DFT results

- RhTeBr in P2₁/m, monoclinic, 2D slab, 1 layer: r2SCAN+D3(BJ) average electron effective mass 0.26 mₑ